Task: estimate the DD-RSH-CAM result for B on La's site in hexagonal La2O3 (P-3m1) (remark: this charge state isn't settled).
Answer: distance from the B atom to its nearest neighbour, O (charge 0) 1.38 Å, displacement of the B atom from the lattice site (charge 0) 1.38 Å, distance from the B atom to its nearest neighbour, O (charge -1) 1.37 Å, displacement of the B atom from the lattice site (charge -1) 1.34 Å, distance from the B atom to its nearest neighbour, O (charge -4) 1.32 Å and displacement of the B atom from the lattice site (charge -4) 1.70 Å